Computed values

## reaction MoH2Cp2* → MoH2(cyclo[CCHCHCHCH])(Cp)* + H* on Mo(110) precovered with 10.3 CO per nm², in-plane cell area 1.75 nm²
RPBE//rev-vdW-DF2 results
remark: an adsorbate's ring lies on the surface, and has nearly left its metal; an adsorbed state may be short-lived; the barrier may be far too high, as the path may not begin at the reactant's lowest pose; the reactant is unbound in this method, so this means little
ETS − EIS, with the adsorbed reactant as initial state: 0.79 eV

## Cu_i point defect near the interface of a-Al₂O₃ on a-InGaZn₄O₇, depth of 1.8 Å in amorphous Al₂O₃ from interface 1, 4 O neighbor(s) in charge state +3, 4 O neighbor(s) in charge state +1
TASK results
remark: one site in one model; not converged with the cell's size; the same calculation in HSE06 missed its lab check
effective correlation energy U for defect charge q = +2: 1.73 eV

## an interstitial O2 molecule in amorphous In-Ga-Zn oxide (In:Ga:Zn = 2:1:2)
HSE06 hybrid DFT results
remark: a learned potential made the glass; not checked against measurements, and a related check on crystals missed
std. dev. of the (0/-2) CTL over sites bordering voids: 0.25 eV
std. dev. of the (-1/-2) CTL over sites bordering voids: 0.38 eV

## Co in P63/mmc, kink in the close-packed steps (A and B in turn) on the (0001) surface, unreconstructed, from the vicinal (-1 3 -2 18) surface with kinks 6.1 Å apart and terraces 7.7 Å wide, mean of the A and B steps, mean over the Co atoms with 9 neighbours within 2.92 Å
DFT (PBEsol) results
outward displacement from the bulk position normal to the vicinal surface: -0.04 angstrom
average relative bond-length change Δd/d_bulk: -1.0 %
centre of gravity of the occupied d states referenced to the Fermi energy: -2.05 eV
atomic magnetic moment: 1.70 μ_B

## Si vacancy near the SiO₂/relaxed Si₀.₇₅Ge₀.₂₅(001) interface, depth in Si₀.₇₅Ge₀.₂₅ = 7.9 Å relative to interface 1, first-shell neighbours 1×Ge, 3×Si
TASK results
remark: one site in one model; the defect moves or rebonds away from this site; the same calculation in HSE06 missed its lab check
effective correlation energy U for defect charge q = 0: 0.49 eV
effective correlation energy U for defect charge q = -1: 0.33 eV

## β-Ga2O3 in C2/m, F on O's site next to Li on Ga's site, charge +1, spin 1, on the Ga site with 4 O at a mean 1.84 Å and the O site with 3 Ga at a mean 1.91 Å, about Cs symmetry, nucleus: Ga with 4 O at 1.83 to 1.86 Å, 3.27 Å from the atom with the most spin
HSE06 hybrid DFT results
spin density integrated over the atom's Voronoi cell: -0.004 electrons
Ns↑ − Ns↓ in the atom's PAW sphere: -0.002 electrons
site-projected net spin of p character (PAW sphere): -0.003 electrons
d-projected spin magnetization within the atom's PAW sphere: 0.001 electrons

## Al(CH₃)₂ adsorbed on the Cl-precovered (8.6 nm⁻²), Al/Sc-terminated Al₃Sc(111) surface, in-plane cell area 1.16 nm²
optB88-vdW//rev-vdW-DF2 results
remark: the same calculation in rev-vdW-DF2 missed its lab check on clean surfaces; the layer rearranges into a higher form than its reference, and a lower one may exist; it binds differently on the clean surface
adsorption energy relative to that on the clean surface (positive = destabilized): 0.03 eV

## SiH2(NEt2)2 adsorbed on bare In0.5Ga0.5As(110), molecularly adsorbed at 0.51 per nm²
HSE06-D3//r²SCAN+rVV10 results
remark: the same calculation in r2SCAN+rVV10 missed its lab check; the alloy is an ordered stand-in
energy of adsorption, negative when adsorption is favorable: -1.37 eV

## hydroxylated m-HfO₂(1̄11) (2.3 terminal OH and 2.3 μ-OH per nm²), gain peak (mostly the antisymmetric deformation of CH3 bonded to C; the lower in wavenumber of 2 such) in the infrared difference spectrum (after less before, reacting groups only, field normal to the surface, 20 cm-1 line width) of the step O-H* + AlEt3 → O-AlEt2* + C2H6, in-plane cell area of 1.3 nm²
r²SCAN+rVV10 results
remark: such values missed their lab check in r2SCAN+rVV10; the product may have lower forms
band position (harmonic approximation): 1465 cm^-1

## F⁻-induced Ge–H bond scission in the SiGe model cluster Ge(GeH₃)(SiH₃)₂–H in water, 1 M etchant, +3 explicit H2O, direct reaction, no adduct formed
PBE0-D3(BJ)/SMD//B3LYP-D4 results
remark: this method missed its lab check; ωB97M-V's barriers for Ge and SiGe are far above those from measured etch rates
ΔG‡ at 25 °C (maximum rise in G from the reactants or any prior minimum): 181.2 kJ/mol
log10 of the pseudo-first-order Eyring rate constant per bond in s⁻¹ at 25 °C and 1 mol/L etchant: -19.0

## reaction AlCl* → Al* + Cl* on Al/Rh-terminated RhAl(110) precovered with 5.9 Cl per nm², in-plane cell area 1.01 nm²
rev-vdW-DF2 results
remark: this method missed its lab check on clean surfaces' barriers; any barrier to entering the layer is left out; only an estimate, as no saddle converged
Ea,app (from the gas-phase reactant): -1.04 eV

## Ni(CH2CHCH2)Cp adsorbed on Ni-terminated δ-Ni2Si(100) (axes b < a < c) precovered with 2.9 N(CH3)2 per nm², in-plane cell area 1.05 nm²
rev-vdW-DF2 results
remark: this method missed its lab check on clean surfaces; it binds differently on the clean surface
adsorption energy relative to that on the clean surface (positive = destabilized): 1.92 eV

## bare Ge(100), with buckled dimers (p(2×2)), O atom (bonded to C, and to Ge of the surface) of intact adsorbed EtCOOH, coverage 0.78 per nm²
PBEsol ΔSCF on r²SCAN+rVV10 geometries results
remark: less sure, as electrons probably drifted into a level that the hole pulls down
O 1s binding energy (referenced to the vacuum level of the adsorbate-free surface, calibrated to one measured line): 537.83 eV

## SiO₂ on Si₀.₅Ge₀.₅(001) biaxially strained to the Si lattice constant, O atom (bonded to 2 Si at 1.62 Å with an angle of 128°; 2.5 Å from the defect's centre; 3.6 Å into the amorphous SiO2 from the interface) at interstitial H (charge 0; spin moment 1 μB; 1.8 Å into the amorphous SiO2 from the interface) in a stack
r²SCAN ΔSCF on HSE06 geometries results
remark: atoms' shifts narrowly missed their lab check; one small model of the interface; the alloy is an ordered stand-in; the mean of any spin-split line
ΔBE(O 1s) vs. the interior mean of defect-free amorphous SiO₂: -0.40 eV

## precursor complex for the gas-phase W(CH₃)₆ + SiH₂ → W(SiH₂CH₃)(CH₃)₅ insertion, 2S+1 = 1
PW6B95-D3(BJ)//ωB97X-D3(BJ) results
remark: not checked against measurements
enthalpy change from the free reactants at 298 K: -41.1 kJ/mol

## GaN, substitutional Li on the Ga site, neutral defect with 2 unpaired electrons, directionally averaged
PBEsol (partly with r²SCAN force constants) + T-matrix and Boltzmann transport results
remark: the same calculation in r2SCAN missed its lab check; leaves out scattering by the defect's spin or reorientation; the change in the bonds probably reaches beyond the atoms calculated; from a small supercell, whose images affect the defect strongly; sensitive to a small gap between the defect's levels
concentration of defects at which the phonon thermal conductivity at 300 K falls by 10%: 4.3e+18 per cm³
concentration of defects at which the phonon thermal conductivity at 300 K falls by 50%: 6.2e+19 per cm³